Calculated properties

ordered Cd0.5Mg0.5S [P3m1] by GGA-PBEsol -> volume 23.7 Å³ per atom